Calculated properties

SnPt3S8, sheet by vdW-DF-cx → electron affinity 4.77 eV
TaNbMnB4(010) (space group Imm2), 6.4 Å thick film by DFT-PBEsol → surface energy 3.82 J/m²
Cs2KCdF6 (space group C2/m), neutral native Cd interstitial (Cd_i), simulation box of 30 atoms by DFT-PBEsol → density of states within about 0.4 eV of the Fermi level 0.385 states/eV per atom
IrNi3B2, (100) film, about 11 Å thick ({111} on the underlying cubic axes), with Co for the outermost Ir by DFT-PBEsol → work function 4.74 eV